Computed values

clean W(110), reaction HfCpCl3 → Hf(C5H5)Cl2* + Cl* (HfCpCl3 = trichloro(cyclopentadienyl)hafnium) at a full inhibitor layer of bis(dimethylamino)dimethylsilane (bound by SiMe2(NMe2)2 → SiC4H12N* + C2H6N*; 1.3 per nm²), surface cell area 1.48 nm²
functional: r²SCAN+rVV10
Bader partial charge on the reacting W atom in the transition-state structure: 0.06 e
Bader partial charge on the reacting Hf atom in the transition-state structure: 2.11 e
Bader partial charge on the reacting Cl atom in the transition-state structure: -0.73 e